1. Nb1 Si2 (P6<sub>2</sub>22), Pd dissolved, rich limits from the elemental reference phases or the onset of spontaneous vacancy formation, neglecting secondary compound phases: PBEsol on r2SCAN geometries (remark: the same calculation in r2SCAN missed its lab check; this route is in doubt) equilibrium E<sub>a</sub> for Nb-vacancy-assisted diffusion from the ground-state site, Nb-rich 10.04 eV, equilibrium activation energy Q for diffusion via Nb vacancies in the Si-rich limit, measured from its lowest-energy site 6.47 eV